First-principles data

## sodium lithium zinc chloride Na₂LiZnCl₅ (Cmc2₁)
r²SCAN with spin–orbit coupling results
spin splitting of the valence band: 0.00 meV
spin-orbit-induced spin splitting in the conduction band: 0.00 meV

## C28H20Cl6N4 (P-1)
r²SCAN with spin–orbit coupling results
spin splitting of the valence band: 0.00 meV
α (VB spin splitting): 0.00 eV Å
spin-orbit-induced spin splitting in the conduction band: 0.00 meV
conduction-band spin-splitting constant α: 0.00 eV Å